First-principles data

amorphous SiO₂ with a surface OH density of 4.1 nm⁻², band of the symmetric Si-Cl stretch of Cl bonded to Si (one mode per cell) at the reacting site before the step O-SiHCl2* + H2O → O-SiHCl(OH)* + HCl (earlier: SiHCl3 binds at O-H and loses Cl as HCl), supercell cross-section 1.5 nm²; GGA-PBEsol (remark: such values missed their lab check in r2SCAN+rVV10; one small patch, and a learned potential made the glass; less sure, as it couples to atoms that were held); harmonic frequency ω: 491 cm-1